compound  case  theory  remark  trap level E_t(0/-2) referenced to E_V of orthorhombic Hf0.5Zr0.5O2 [eV]
interstitial O near the orthorhombic Hf0.5Zr0.5O2(100)/amorphous SiO2 interface  3.0 Å into the orthorhombic Hf0.5Zr0.5O2 from interface 2, bonded to 1 Hf + 2 Zr at charge +1, bonded to 1 Hf + 2 Zr at charge -2  r2SCAN meta-GGA  one site in one model; the defect moves or rebonds away from this site; its depth differs with its charge; the same calculation in HSE06 missed its lab check  1.58